DFT results

formula	space group	functional	remark	mixing energy relative to Mo₃Pt and W₃Pt in the P2/m structure [meV/atom]
monoclinic ordered Mo₁.₅W₁.₅Pt	C2, monoclinic	LDA	doubtful: it includes the strain energy of another functional's geometry	0.511